Simulation summary

| crystal | symmetry | system | theory | ionisation potential from a semi-local functional [eV] | CBM depth below vacuum (semi-local functional) [eV] |
|---|---|---|---|---|---|
| Cd2SnS4 | I-4 | (001) surface | r2SCAN+rVV10 | 6.12 | 4.28 |